{"compound": "KTiTaO5", "space_group": "Pnma, no. 62", "method": "r2SCAN", "bulk modulus B [GPa]": 79}
{"compound": "(2 0 -1)-oriented GeSi2As3 surface", "space_group": "C2/m, no. 12", "method": "r²SCAN+D4", "surface energy σ [J m⁻²]": 0.13}
{"compound": "Bi2InO6", "space_group": "P321", "method": "r²SCAN+rVV10", "volume [A^3/atom]": 13.6}
{"compound": "(1 1 0)-oriented YNiRh2B surface", "space_group": "P4/mmm, no. 123", "system": "without spin polarization", "method": "r2SCAN", "surface energy σ [J m⁻²]": 2.26}
{"compound": "InSb3Te6", "space_group": "R-3m, no. 166", "method": "r²SCAN+rVV10", "elastic shear modulus [GPa]": 18, "Young's modulus [GPa]": 45}
{"compound": "ordered LiSn0.5Si0.5S2", "space_group": "I-42m, no. 121", "method": "HSE06+D3", "volume [A^3/atom]": 18.7}
{"compound": "Ca15Bi32SnO64", "space_group": "C2/m, no. 12", "method": "HSE06", "theoretical E_gap [eV]": 1.45}
{"compound": "HgCd2Se3", "space_group": "Cc, no. 9", "method": "r²SCAN+rVV10", "magnetic moment per atom [μB per atom]": 0.00}